Computed values

We ran r2SCAN with independent particles and r2SCAN's gap on TaKSi2O7 (space group P4bm, tetragonal) (gap: own, wavelength: 589, thickness: 500) and found that its difference in optical absorption threshold between polarizations is 0.31 eV, its α(589 nm) is 0.00 per μm, its maximum theoretical power conversion efficiency (PCE) of a solar absorber layer 500 nm thick is 0.0 %, its high-frequency dielectric constant ε∞ in the independent-particle approximation is 3.08 and its Abbe value is 29.8.
We ran r2SCAN with independent particles and HSE06's gap on LuSb3O6 (space group R-3) (gap: HSE06, wavelength: 589, thickness: 500) and found that its difference in optical absorption threshold between polarizations is 0.00 eV, its α(589 nm) is 0.00 per μm, its maximum theoretical power conversion efficiency (PCE) of a solar absorber layer 500 nm thick is 0.3 %, its high-frequency dielectric constant ε∞ in the independent-particle approximation is 4.74 and its Abbe value is 16.8.